Relaxed structures from a DFT study of Sn on Hf's site next to Y on Hf's site in HfO2 (P21/c)

They can include metastable forms and reference structures, such as a clean host or a free molecule. Learned potentials proposed many of the starting structures, and made any amorphous part.

A periodic cell (Hf46O96SnY, charge +1, net moment 2 μB), relaxed in HSE06:
144
Lattice="-4.2463 10.3485 -5.2284 4.2463 10.3485 5.2284 11.134 -5.1742 -5.2284" pbc="T T T"
Hf 7.786 7.586 -9.047
O 6.091 6.614 -8.136
O 6.65 4.052 -7.696
O 6.649 9.168 -7.738
O 8.129 6.793 -7.14
O 8.523 1.73 -7.035
O 3.406 6.889 -7.041
Hf -0.021 7.965 -6.763
Hf 5.086 2.809 -6.748
Hf 5.107 8.012 -6.74
Hf 7.339 0.229 -6.296
Hf 2.212 5.396 -6.318
Hf 2.201 10.562 -6.311
Hf 7.201 10.642 -6.317
Sn 7.363 5.229 -6.144
O 9.032 -0.884 -6.018
O 3.923 4.295 -6.012
O 9.125 4.296 -5.999
O -1.204 9.45 -6.025
O 3.927 9.489 -6.018
O 8.898 9.445 -5.93
O 10.908 -3.856 -5.395
O 5.795 6.465 -5.394
O 5.761 1.338 -5.337
O 10.898 1.31 -5.341
O 10.968 6.403 -5.262
O 0.642 6.503 -5.343
O 0.641 11.68 -5.35
O 5.719 11.712 -5.331
O 10.873 11.653 -5.347
O 6.249 3.819 -5.094
O 1.12 9.015 -5.118
O 6.231 9.027 -5.114
O -2.135 11.265 -4.463
O 8.08 0.885 -4.419
O 2.961 6.059 -4.437
O 8.139 6.064 -4.417
O 2.947 11.218 -4.423
O 8.066 11.261 -4.434
Hf -0.439 10.121 -4.155
Hf 9.786 15.271 -4.185
Hf 9.79 -0.203 -4.146
Hf 9.871 4.947 -4.1
Hf 4.644 4.962 -4.13
Hf 4.646 10.138 -4.117
Hf 9.832 10.206 -4.083
Hf 12.047 2.347 -3.709
Hf 6.898 2.359 -3.672
Hf 1.769 7.547 -3.7
Hf 12.035 7.544 -3.711
Hf 6.903 7.551 -3.718
Hf 1.776 12.727 -3.7
Hf 6.885 12.736 -3.689
Hf 12.072 12.727 -3.702
O 8.624 8.657 -3.497
O 8.601 -1.692 -3.4
O 3.486 3.465 -3.413
O 8.603 3.481 -3.403
O 3.485 8.638 -3.407
O -1.637 8.659 -3.392
O 3.504 13.805 -3.419
O 8.621 13.812 -3.405
O -1.724 13.883 -3.405
O 5.336 6.437 -2.754
O 0.255 11.526 -2.752
O 5.328 1.247 -2.726
O 10.429 1.31 -2.727
O 0.2 6.423 -2.73
O 10.455 6.449 -2.704
O 5.328 11.602 -2.723
O 10.468 11.667 -2.719
O 5.333 16.779 -2.728
O 5.802 -1.261 -2.498
O 0.679 3.914 -2.517
O 5.798 3.923 -2.501
O 10.945 3.928 -2.487
O 0.697 9.051 -2.491
O 5.808 9.086 -2.505
O 10.906 9.129 -2.483
O 0.708 14.276 -2.543
O 5.808 14.272 -2.494
O 12.805 1.607 -1.83
O 2.529 1.695 -1.84
O 7.634 1.721 -1.799
O 2.537 6.86 -1.838
O 7.646 6.909 -1.837
O 12.776 6.875 -1.831
O 2.523 12.055 -1.813
O 7.64 12.066 -1.813
O 2.516 17.212 -1.825
Hf -0.903 2.81 -1.553
Hf 4.237 2.797 -1.529
Hf 9.331 2.841 -1.529
Hf -0.863 7.957 -1.521
Hf 4.244 7.963 -1.53
Hf 9.37 7.975 -1.523
Y -0.905 13.011 -1.528
Hf 4.233 13.146 -1.523
Hf 1.35 0.215 -1.11
Hf 1.345 5.385 -1.102
Hf 6.458 5.398 -1.096
Hf 11.585 5.4 -1.079
Hf 1.372 10.534 -1.081
Hf 6.458 10.556 -1.089
Hf 1.322 15.707 -1.1
O 3.035 4.266 -0.789
O 8.175 4.329 -0.8
O 13.281 4.253 -0.789
O 3.065 9.443 -0.784
O 8.188 9.48 -0.825
O 3.039 14.635 -0.792
O 4.891 6.497 -0.124
O 10.022 6.52 -0.108
O 4.896 11.674 -0.12
O 5.368 3.842 0.096
O 0.208 3.858 0.073
O 10.488 3.86 0.119
O 0.266 8.974 0.125
O 5.38 9.011 0.113
O 10.489 9.022 0.121
O 5.362 14.193 0.108
O 0.238 19.344 0.118
O 0.209 14.225 0.154
O 2.099 6.073 0.761
O 7.208 6.059 0.785
O 12.355 6.068 0.791
O 2.131 11.244 0.796
O 7.208 11.221 0.788
O 2.08 16.421 0.789
Hf 3.8 4.945 1.086
Hf 8.915 4.966 1.095
Hf 3.807 10.126 1.094
Hf 8.916 10.132 1.084
Hf 3.798 15.307 1.077
Hf 6.023 7.538 1.525
Hf 11.145 7.558 1.537
Hf 6.019 12.715 1.514
O 2.6 8.64 1.842
O 7.734 8.635 1.811
O 2.596 13.833 1.818
O 4.44 6.43 2.497
O 4.46 11.602 2.484
O 4.924 9.082 2.733
Hf 3.365 7.956 3.693

A periodic cell (Hf46O96SnY, net moment 1 μB), relaxed in HSE06:
144
Lattice="-4.2463 10.3485 -5.2284 4.2463 10.3485 5.2284 11.134 -5.1742 -5.2284" pbc="T T T"
Hf 7.781 7.582 -9.06
O 6.101 6.599 -8.122
O 6.649 4.036 -7.695
O 6.671 9.146 -7.746
O 8.11 6.788 -7.145
O 8.518 1.725 -7.039
O 3.412 6.889 -7.038
Hf 5.088 2.792 -6.758
Hf -0.023 7.963 -6.761
Hf 5.125 8.013 -6.739
Hf 7.33 0.221 -6.313
Hf 2.219 5.395 -6.318
Hf 2.203 10.562 -6.303
Hf 7.334 10.583 -6.307
Sn 7.351 5.223 -6.145
O 9.034 -0.879 -6.024
O 3.93 4.294 -6.017
O 9.116 4.295 -6
O -1.198 9.457 -6.033
O 3.922 9.479 -6.018
O 8.997 9.533 -5.972
O 10.907 -3.846 -5.398
O 10.896 1.318 -5.35
O 5.791 6.451 -5.391
O 5.756 1.329 -5.338
O 10.947 6.422 -5.261
O 0.649 6.506 -5.344
O 0.637 11.679 -5.346
O 5.751 11.689 -5.334
O 10.897 11.681 -5.344
O 6.25 3.808 -5.093
O 1.117 9.016 -5.112
O 6.226 9.005 -5.106
O -2.155 11.235 -4.458
O 8.079 0.881 -4.427
O 2.959 6.052 -4.428
O 8.134 6.064 -4.416
O 2.95 11.221 -4.423
O 8.063 11.252 -4.4
Hf 9.788 15.276 -4.179
Hf 9.796 -0.197 -4.141
Hf 4.649 4.961 -4.131
Hf 9.867 4.952 -4.098
Hf -0.448 10.123 -4.146
Hf 4.663 10.141 -4.133
Hf 9.786 10.148 -4.146
Hf 6.908 2.353 -3.671
Hf 12.043 2.359 -3.703
Hf 12.028 7.55 -3.706
Hf 1.774 7.554 -3.699
Hf 6.913 7.553 -3.7
Hf 1.762 12.723 -3.69
Hf 6.879 12.728 -3.698
Hf 12.051 12.712 -3.708
O -1.69 13.82 -3.485
O 8.603 -1.684 -3.395
O 3.493 3.455 -3.42
O 8.611 3.471 -3.403
O -1.64 8.649 -3.398
O 3.492 8.637 -3.412
O 8.614 8.641 -3.4
O 3.501 13.801 -3.418
O 8.62 13.807 -3.414
O 5.334 6.436 -2.75
O 5.33 1.249 -2.721
O 10.443 1.294 -2.74
O 0.203 6.425 -2.733
O 10.454 6.442 -2.696
O 0.245 11.532 -2.745
O 5.324 11.604 -2.724
O 10.459 11.648 -2.73
O 5.335 16.779 -2.724
O 5.799 -1.26 -2.492
O 0.686 3.919 -2.518
O 5.801 3.92 -2.501
O 10.944 3.933 -2.489
O 0.691 9.055 -2.49
O 5.809 9.092 -2.499
O 10.918 9.108 -2.482
O 0.708 14.289 -2.546
O 5.808 14.274 -2.497
O 2.52 1.709 -1.825
O 7.645 1.708 -1.801
O 12.766 1.722 -1.815
O 2.528 6.881 -1.826
O 7.64 6.89 -1.813
O 12.777 6.881 -1.824
O 2.518 12.063 -1.808
O 7.629 12.071 -1.804
O 2.512 17.216 -1.823
Hf -0.904 2.816 -1.555
Hf 4.236 2.8 -1.528
Hf 9.361 2.807 -1.526
Hf -0.873 7.958 -1.526
Hf 4.242 7.972 -1.529
Hf 9.36 7.983 -1.516
Y -0.955 13.087 -1.505
Hf 4.23 13.151 -1.527
Hf 1.346 0.211 -1.109
Hf 1.343 5.392 -1.102
Hf 6.462 5.385 -1.089
Hf 11.584 5.404 -1.078
Hf 1.35 10.552 -1.081
Hf 6.457 10.559 -1.084
Hf 1.312 15.711 -1.096
O 3.054 4.3 -0.819
O 8.181 4.305 -0.798
O 13.297 4.288 -0.795
O 3.062 9.462 -0.797
O 8.177 9.478 -0.795
O 3.048 14.648 -0.799
O 4.892 6.499 -0.122
O 10.024 6.511 -0.097
O 4.897 11.68 -0.121
O 5.366 3.835 0.096
O 0.21 3.865 0.066
O 10.495 3.852 0.117
O 0.258 8.987 0.124
O 5.374 9.012 0.113
O 10.489 9.022 0.127
O 5.368 14.194 0.107
O 0.239 19.359 0.121
O 0.26 14.221 0.163
O 7.204 6.046 0.796
O 2.083 6.055 0.783
O 12.355 6.071 0.798
O 2.121 11.245 0.796
O 7.201 11.218 0.803
O 2.091 16.422 0.791
Hf 3.796 4.941 1.085
Hf 8.916 4.96 1.091
Hf 3.801 10.132 1.086
Hf 8.915 10.131 1.092
Hf 3.799 15.31 1.074
Hf 6.017 7.535 1.527
Hf 11.148 7.559 1.542
Hf 6.018 12.72 1.517
O 2.613 8.643 1.82
O 7.735 8.627 1.813
O 2.609 13.826 1.812
O 4.431 6.435 2.496
O 4.459 11.605 2.482
O 4.93 9.086 2.729
Hf 3.36 7.965 3.694

A periodic cell (Hf46O96SnY, charge -1), relaxed in HSE06:
144
Lattice="-4.2463 10.3485 -5.2284 4.2463 10.3485 5.2284 11.134 -5.1742 -5.2284" pbc="T T T"
Hf 7.751 7.52 -8.949
O 6.052 6.523 -8.088
O 6.679 3.996 -7.702
O 6.669 9.12 -7.738
O 8.526 1.707 -7.052
O 8.352 6.799 -7.096
O 3.379 6.895 -7.041
Hf 5.105 2.809 -6.759
Hf -0.026 7.965 -6.759
Hf 5.132 7.957 -6.785
Hf 7.334 0.223 -6.316
Hf 2.214 5.395 -6.315
Hf 2.22 10.552 -6.309
Hf 7.337 10.571 -6.303
Sn 7.37 5.304 -6.235
O 9.038 -0.881 -6.026
O 3.929 4.3 -6.02
O 9.095 4.269 -5.99
O -1.199 9.455 -6.031
O 3.929 9.462 -6.024
O 9.022 9.562 -5.979
O 10.906 -3.851 -5.382
O 5.799 6.459 -5.382
O 0.645 11.673 -5.354
O 5.759 1.335 -5.342
O 10.895 1.315 -5.346
O 10.966 6.417 -5.253
O 0.647 6.505 -5.341
O 5.755 11.684 -5.335
O 10.898 11.692 -5.34
O 6.262 3.831 -5.115
O 1.119 9.012 -5.109
O 6.237 8.997 -5.116
O -2.158 11.22 -4.453
O 8.086 0.891 -4.44
O 8.118 6.047 -4.407
O 2.965 6.052 -4.429
O 2.963 11.219 -4.432
O 8.061 11.247 -4.393
Hf 9.797 -0.214 -4.141
Hf 4.668 4.959 -4.143
Hf 9.849 4.952 -4.111
Hf -0.447 10.125 -4.142
Hf 4.673 10.127 -4.149
Hf 9.792 10.148 -4.146
Hf 9.783 15.34 -4.144
Hf 6.91 2.365 -3.692
Hf 12.039 2.358 -3.699
Hf 1.774 7.547 -3.695
Hf 6.916 7.545 -3.709
Hf 12.035 7.548 -3.699
Hf 1.772 12.72 -3.698
Hf 6.891 12.733 -3.694
Hf 12.04 12.727 -3.708
O -1.696 13.826 -3.489
O 8.571 -1.669 -3.406
O 3.499 3.454 -3.425
O 8.615 3.462 -3.398
O -1.635 8.646 -3.397
O 3.489 8.637 -3.408
O 8.619 8.636 -3.41
O 3.511 13.794 -3.421
O 8.622 13.821 -3.407
O 5.331 6.434 -2.75
O 0.276 11.527 -2.753
O 5.335 1.252 -2.732
O 10.447 1.274 -2.737
O 0.207 6.416 -2.729
O 10.452 6.442 -2.699
O 5.33 11.602 -2.726
O 10.459 11.642 -2.729
O 5.316 16.776 -2.726
O 0.74 14.298 -2.56
O 5.785 -1.258 -2.493
O 0.69 3.912 -2.505
O 5.807 3.921 -2.51
O 10.936 3.926 -2.493
O 0.691 9.051 -2.484
O 5.809 9.091 -2.503
O 10.919 9.105 -2.479
O 5.809 14.276 -2.495
O 2.528 1.705 -1.826
O 7.645 1.705 -1.812
O 12.755 1.736 -1.803
O 2.526 6.877 -1.82
O 7.634 6.893 -1.811
O 12.775 6.888 -1.816
O 2.529 12.06 -1.808
O 7.635 12.077 -1.799
O 2.51 17.218 -1.825
Hf -0.892 2.811 -1.533
Hf 4.241 2.796 -1.532
Hf 9.36 2.8 -1.527
Hf -0.88 7.959 -1.522
Hf 4.242 7.969 -1.53
Hf 9.357 7.983 -1.52
Y -0.931 13.088 -1.507
Hf 4.233 13.15 -1.527
Hf 1.342 0.214 -1.094
Hf 1.341 5.38 -1.087
Hf 6.459 5.385 -1.091
Hf 11.579 5.401 -1.082
Hf 1.355 10.549 -1.079
Hf 6.458 10.564 -1.091
Hf 1.311 15.716 -1.095
O 3.063 4.304 -0.825
O 8.175 4.3 -0.8
O 13.296 4.313 -0.805
O 3.065 9.459 -0.792
O 8.175 9.483 -0.802
O 3.052 14.649 -0.801
O 4.893 6.501 -0.123
O 9.993 6.514 -0.107
O 4.899 11.681 -0.119
O 0.211 3.844 0.094
O 5.369 3.829 0.088
O 10.488 3.848 0.115
O 0.258 8.985 0.123
O 5.376 9.012 0.113
O 10.481 9.024 0.123
O 5.366 14.194 0.114
O 0.232 19.372 0.125
O 0.278 14.232 0.177
O 7.197 6.04 0.798
O 2.083 6.057 0.789
O 12.294 6.055 0.79
O 2.135 11.248 0.799
O 7.2 11.218 0.801
O 2.094 16.428 0.787
Hf 3.787 4.925 1.093
Hf 8.915 4.96 1.087
Hf 3.806 10.13 1.092
Hf 8.912 10.133 1.091
Hf 3.791 15.31 1.08
Hf 6.008 7.531 1.529
Hf 11.133 7.557 1.535
Hf 6.021 12.72 1.523
O 2.612 8.643 1.82
O 7.729 8.628 1.809
O 2.617 13.824 1.821
O 4.424 6.436 2.5
O 4.461 11.604 2.491
O 4.929 9.087 2.733
Hf 3.348 7.983 3.709

A periodic cell (Hf46O96SnY, charge +1, net moment 2 μB), relaxed in DD-r2SCAN (22% exact exchange):
144
Lattice="-4.2408 10.328 -5.2028 4.2408 10.328 5.2028 11.0645 -5.164 -5.2028" pbc="T T T"
Hf 7.731 7.56 -8.972
O 5.929 6.605 -8.126
O 6.602 4.09 -7.672
O 6.599 9.14 -7.694
O 8.099 6.808 -7.078
O 8.442 1.757 -6.975
O 3.332 6.916 -6.972
Hf 5.05 2.81 -6.714
Hf -0.039 7.945 -6.727
Hf 5.047 8.003 -6.688
Hf 7.288 0.226 -6.26
Hf 2.179 5.383 -6.282
Hf 2.165 10.544 -6.278
Hf 7.132 10.621 -6.284
Sn 7.337 5.239 -6.118
O 8.991 -0.858 -6.006
O 3.906 4.317 -6.007
O 9.086 4.306 -5.983
O -1.197 9.453 -6.015
O 3.909 9.51 -6.009
O 8.873 9.485 -5.949
O 10.831 -3.853 -5.351
O 5.757 6.458 -5.383
O 5.714 1.342 -5.304
O 10.822 1.307 -5.304
O 0.615 6.493 -5.307
O 10.795 11.627 -5.316
O 0.614 11.662 -5.317
O 5.664 11.695 -5.293
O 10.9 6.388 -5.225
O 6.223 3.817 -5.084
O 1.108 8.995 -5.096
O 6.194 9.013 -5.087
O 8.012 0.85 -4.368
O 2.92 6.021 -4.39
O 8.072 6.026 -4.362
O -2.156 11.209 -4.419
O 2.902 11.174 -4.377
O 7.992 11.21 -4.385
Hf 9.714 15.228 -4.185
Hf 9.739 -0.206 -4.124
Hf 9.816 4.936 -4.076
Hf 4.62 4.955 -4.117
Hf -0.444 10.102 -4.131
Hf 4.612 10.127 -4.088
Hf 9.772 10.189 -4.052
Hf 11.978 2.342 -3.688
Hf 6.854 2.361 -3.658
Hf 1.751 7.533 -3.681
Hf 6.866 7.545 -3.696
Hf 11.966 7.533 -3.688
Hf 1.755 12.707 -3.679
Hf 6.838 12.713 -3.665
Hf 12.003 12.706 -3.684
O 8.597 8.613 -3.494
O 8.577 -1.733 -3.406
O 3.484 3.432 -3.424
O 8.571 3.446 -3.406
O -1.621 8.619 -3.391
O 3.479 8.595 -3.416
O -1.7 13.823 -3.432
O 3.494 13.755 -3.419
O 8.587 13.751 -3.408
O 5.288 1.245 -2.707
O 10.361 1.299 -2.703
O 0.185 6.405 -2.707
O 5.3 6.424 -2.744
O 10.392 6.432 -2.682
O 0.25 11.495 -2.733
O 5.289 11.578 -2.697
O 10.406 11.649 -2.698
O 5.288 16.741 -2.707
O 5.774 -1.253 -2.489
O 0.678 3.906 -2.504
O 5.773 3.92 -2.5
O 10.891 3.916 -2.479
O 0.695 9.033 -2.481
O 5.781 9.074 -2.495
O 10.857 9.116 -2.469
O 5.779 14.247 -2.483
O 0.704 14.252 -2.535
O 12.725 1.616 -1.802
O 2.496 1.718 -1.806
O 7.57 1.747 -1.767
O 2.503 6.873 -1.807
O 7.586 6.923 -1.803
O 12.695 6.883 -1.795
O 2.492 12.055 -1.78
O 7.584 12.072 -1.773
O 2.482 17.198 -1.794
Hf -0.895 2.797 -1.536
Hf 4.216 2.791 -1.524
Hf 9.279 2.832 -1.518
Hf -0.858 7.937 -1.508
Hf 4.223 7.944 -1.522
Hf 9.319 7.961 -1.514
Y -0.916 12.965 -1.519
Hf 4.209 13.119 -1.51
Hf 1.34 0.212 -1.1
Hf 1.336 5.369 -1.093
Hf 6.423 5.385 -1.094
Hf 11.516 5.387 -1.076
Hf 1.364 10.51 -1.074
Hf 6.425 10.534 -1.078
Hf 1.309 15.668 -1.092
O 3.045 4.291 -0.818
O 8.152 4.347 -0.819
O 13.22 4.256 -0.814
O 3.071 9.451 -0.802
O 8.166 9.489 -0.837
O 3.037 14.628 -0.801
O 4.863 6.487 -0.122
O 9.959 6.51 -0.1
O 4.867 11.656 -0.108
O 0.219 3.841 0.079
O 5.355 3.832 0.087
O 10.443 3.848 0.116
O 0.279 8.952 0.122
O 5.365 8.99 0.108
O 10.448 9.002 0.119
O 5.343 14.165 0.108
O 0.242 19.295 0.105
O 0.214 14.195 0.156
O 2.078 6.036 0.777
O 7.157 6.02 0.802
O 12.265 6.023 0.805
O 2.113 11.2 0.816
O 7.158 11.172 0.812
O 2.056 16.368 0.81
Hf 3.792 4.937 1.077
Hf 8.875 4.959 1.091
Hf 3.797 10.109 1.091
Hf 8.879 10.117 1.082
Hf 3.783 15.279 1.079
Hf 5.999 7.525 1.518
Hf 11.085 7.543 1.53
Hf 5.995 12.695 1.511
O 2.611 8.597 1.811
O 7.722 8.592 1.783
O 2.606 13.783 1.797
O 4.42 6.414 2.488
O 4.44 11.577 2.485
O 4.917 9.066 2.714
Hf 3.365 7.931 3.67

A periodic cell (Hf46O96SnY, net moment 1 μB), relaxed in DD-r2SCAN (22% exact exchange):
144
Lattice="-4.2408 10.328 -5.2028 4.2408 10.328 5.2028 11.0645 -5.164 -5.2028" pbc="T T T"
Hf 7.725 7.555 -8.987
O 5.934 6.595 -8.12
O 6.598 4.07 -7.673
O 6.617 9.118 -7.702
O 8.07 6.79 -7.097
O 8.437 1.749 -6.981
O 3.339 6.912 -6.971
Hf 5.051 2.791 -6.725
Hf -0.043 7.942 -6.725
Hf 5.062 8.007 -6.687
Hf 7.278 0.218 -6.279
Hf 2.185 5.381 -6.284
Hf 2.165 10.543 -6.271
Hf 7.276 10.556 -6.272
Sn 7.323 5.23 -6.12
O 8.99 -0.855 -6.012
O 3.91 4.312 -6.012
O 9.074 4.302 -5.982
O -1.193 9.458 -6.024
O 3.896 9.495 -6.005
O 8.954 9.544 -5.963
O 10.83 -3.844 -5.356
O 5.749 6.443 -5.382
O 5.708 1.333 -5.306
O 10.821 1.315 -5.314
O 0.622 6.494 -5.309
O 0.608 11.66 -5.314
O 5.698 11.668 -5.298
O 10.821 11.656 -5.313
O 10.878 6.406 -5.224
O 6.222 3.805 -5.084
O 1.103 8.996 -5.09
O 6.181 8.99 -5.079
O 8.011 0.849 -4.38
O 2.918 6.015 -4.384
O 8.066 6.028 -4.366
O -2.172 11.184 -4.421
O 2.904 11.179 -4.379
O 7.989 11.2 -4.351
Hf 9.715 15.228 -4.182
Hf 9.743 -0.2 -4.118
Hf 9.811 4.94 -4.074
Hf 4.622 4.952 -4.118
Hf -0.455 10.105 -4.122
Hf 4.626 10.13 -4.104
Hf 9.731 10.133 -4.124
Hf 6.863 2.353 -3.658
Hf 11.973 2.353 -3.683
Hf 1.753 7.539 -3.679
Hf 6.869 7.544 -3.682
Hf 11.96 7.537 -3.684
Hf 1.738 12.703 -3.668
Hf 6.83 12.703 -3.676
Hf 11.982 12.691 -3.691
O -1.676 13.769 -3.498
O 8.572 -1.719 -3.399
O 3.486 3.425 -3.429
O 8.576 3.437 -3.405
O -1.627 8.611 -3.396
O 3.482 8.595 -3.417
O 8.581 8.6 -3.404
O 8.584 13.746 -3.42
O 3.488 13.752 -3.417
O 5.289 1.246 -2.703
O 10.379 1.281 -2.716
O 0.188 6.407 -2.71
O 5.296 6.421 -2.74
O 10.388 6.426 -2.674
O 0.235 11.502 -2.726
O 5.283 11.58 -2.699
O 10.397 11.63 -2.711
O 5.289 16.74 -2.705
O 5.769 -1.254 -2.484
O 0.683 3.911 -2.505
O 5.775 3.916 -2.5
O 10.888 3.922 -2.482
O 0.688 9.036 -2.48
O 5.78 9.078 -2.49
O 10.863 9.095 -2.472
O 5.778 14.247 -2.488
O 0.701 14.261 -2.539
O 2.489 1.73 -1.796
O 7.582 1.73 -1.772
O 12.682 1.739 -1.784
O 2.494 6.889 -1.795
O 7.58 6.903 -1.782
O 12.693 6.888 -1.79
O 2.487 12.061 -1.776
O 7.573 12.075 -1.768
O 2.478 17.201 -1.795
Hf -0.899 2.802 -1.538
Hf 4.214 2.793 -1.522
Hf 9.31 2.794 -1.516
Hf -0.868 7.937 -1.514
Hf 4.219 7.952 -1.521
Hf 9.311 7.966 -1.507
Y -0.976 13.04 -1.493
Hf 4.205 13.122 -1.515
Hf 1.336 0.208 -1.103
Hf 1.333 5.374 -1.093
Hf 6.427 5.371 -1.088
Hf 11.514 5.39 -1.076
Hf 1.341 10.527 -1.074
Hf 6.422 10.536 -1.076
Hf 1.298 15.67 -1.09
O 3.057 4.317 -0.839
O 8.155 4.319 -0.815
O 13.237 4.293 -0.824
O 3.066 9.467 -0.815
O 8.153 9.486 -0.811
O 3.045 14.639 -0.809
O 4.863 6.487 -0.119
O 9.961 6.501 -0.091
O 4.867 11.66 -0.111
O 0.217 3.848 0.072
O 5.35 3.825 0.088
O 10.449 3.84 0.113
O 0.27 8.964 0.12
O 5.358 8.99 0.107
O 10.445 9.001 0.123
O 5.347 14.165 0.105
O 0.243 19.309 0.106
O 0.266 14.189 0.163
O 2.061 6.017 0.8
O 7.154 6.009 0.81
O 12.268 6.028 0.812
O 2.102 11.2 0.816
O 7.151 11.17 0.824
O 2.067 16.369 0.81
Hf 3.786 4.933 1.079
Hf 8.875 4.95 1.087
Hf 3.791 10.114 1.082
Hf 8.876 10.115 1.089
Hf 3.783 15.281 1.074
Hf 5.993 7.522 1.518
Hf 11.088 7.544 1.536
Hf 5.992 12.698 1.512
O 2.624 8.598 1.787
O 7.721 8.585 1.783
O 2.618 13.775 1.79
O 4.411 6.418 2.487
O 4.438 11.579 2.481
O 4.922 9.07 2.708
Hf 3.359 7.938 3.67

A periodic cell (Hf46O96SnY, charge -1), relaxed in DD-r2SCAN (22% exact exchange):
144
Lattice="-4.2408 10.328 -5.2028 4.2408 10.328 5.2028 11.0645 -5.164 -5.2028" pbc="T T T"
Hf 7.687 7.509 -8.903
O 5.998 6.497 -8.033
O 6.634 3.987 -7.67
O 6.621 9.102 -7.705
O 8.449 1.727 -6.997
O 8.273 6.809 -7.038
O 3.329 6.903 -6.986
Hf 5.063 2.801 -6.725
Hf -0.042 7.947 -6.725
Hf 5.089 7.939 -6.748
Hf 7.279 0.219 -6.284
Hf 2.184 5.382 -6.284
Hf 2.19 10.53 -6.278
Hf 7.281 10.547 -6.272
Sn 7.312 5.295 -6.208
O 8.993 -0.857 -6.015
O 3.908 4.314 -6.01
O 9.044 4.285 -5.981
O -1.194 9.459 -6.021
O 3.908 9.466 -6.013
O 8.981 9.573 -5.972
O 10.831 -3.84 -5.347
O 5.71 1.336 -5.31
O 10.82 1.316 -5.313
O 5.75 6.449 -5.349
O 0.623 6.496 -5.309
O 0.621 11.653 -5.322
O 5.706 11.664 -5.304
O 10.824 11.673 -5.306
O 10.893 6.407 -5.222
O 6.226 3.824 -5.097
O 1.106 8.993 -5.089
O 6.2 8.978 -5.096
O 8.019 0.867 -4.399
O 2.923 6.018 -4.387
O 8.048 6.013 -4.37
O -2.175 11.177 -4.411
O 2.923 11.177 -4.392
O 7.991 11.199 -4.348
Hf 9.74 -0.21 -4.12
Hf 9.788 4.945 -4.091
Hf 4.637 4.953 -4.122
Hf -0.454 10.109 -4.121
Hf 4.641 10.111 -4.127
Hf 9.735 10.132 -4.124
Hf 9.726 15.31 -4.123
Hf 6.864 2.365 -3.674
Hf 11.968 2.359 -3.68
Hf 1.754 7.535 -3.676
Hf 6.87 7.532 -3.692
Hf 11.964 7.536 -3.679
Hf 1.752 12.699 -3.68
Hf 6.846 12.711 -3.675
Hf 11.968 12.707 -3.688
O -1.68 13.777 -3.494
O 8.537 -1.688 -3.407
O 3.489 3.424 -3.429
O 8.579 3.434 -3.4
O -1.622 8.609 -3.399
O 3.478 8.599 -3.41
O 8.585 8.595 -3.416
O 3.499 13.748 -3.422
O 8.586 13.771 -3.409
O 5.295 1.248 -2.713
O 10.383 1.268 -2.717
O 0.192 6.402 -2.709
O 5.292 6.419 -2.73
O 10.387 6.426 -2.68
O 0.263 11.502 -2.736
O 5.29 11.578 -2.707
O 10.393 11.614 -2.71
O 5.278 16.741 -2.707
O 0.737 14.275 -2.552
O 5.758 -1.253 -2.485
O 0.687 3.908 -2.497
O 5.779 3.916 -2.504
O 10.882 3.921 -2.486
O 0.687 9.036 -2.476
O 5.781 9.075 -2.496
O 10.866 9.088 -2.472
O 5.78 14.25 -2.487
O 2.496 1.724 -1.797
O 7.588 1.724 -1.784
O 12.671 1.757 -1.773
O 2.494 6.886 -1.791
O 7.578 6.901 -1.785
O 12.693 6.896 -1.786
O 2.497 12.058 -1.779
O 7.577 12.076 -1.77
O 2.48 17.206 -1.797
Hf -0.889 2.802 -1.524
Hf 4.218 2.789 -1.524
Hf 9.312 2.792 -1.518
Hf -0.879 7.943 -1.512
Hf 4.22 7.951 -1.521
Hf 9.309 7.963 -1.513
Y -0.929 13.062 -1.498
Hf 4.21 13.122 -1.518
Hf 1.331 0.211 -1.087
Hf 1.33 5.368 -1.081
Hf 6.423 5.372 -1.086
Hf 11.519 5.387 -1.076
Hf 1.344 10.526 -1.073
Hf 6.423 10.54 -1.086
Hf 1.302 15.684 -1.088
O 3.062 4.32 -0.841
O 8.149 4.313 -0.815
O 13.245 4.326 -0.82
O 3.065 9.463 -0.807
O 8.15 9.487 -0.818
O 3.05 14.642 -0.814
O 4.863 6.49 -0.116
O 9.939 6.504 -0.101
O 4.869 11.66 -0.112
O 0.218 3.835 0.09
O 5.351 3.82 0.083
O 10.445 3.839 0.11
O 0.264 8.967 0.118
O 5.359 8.992 0.107
O 10.437 9.005 0.118
O 5.348 14.164 0.109
O 0.239 19.333 0.118
O 0.286 14.203 0.172
O 2.061 6.025 0.805
O 7.151 6.008 0.812
O 12.223 6.021 0.806
O 2.113 11.205 0.816
O 7.152 11.174 0.817
O 2.074 16.378 0.804
Hf 3.775 4.921 1.087
Hf 8.877 4.954 1.083
Hf 3.794 10.113 1.087
Hf 8.874 10.117 1.086
Hf 3.778 15.284 1.076
Hf 5.983 7.52 1.521
Hf 11.083 7.545 1.527
Hf 5.996 12.699 1.515
O 2.62 8.605 1.793
O 7.713 8.59 1.781
O 2.625 13.776 1.795
O 4.404 6.423 2.495
O 4.441 11.58 2.486
O 4.92 9.072 2.714
Hf 3.345 7.964 3.691
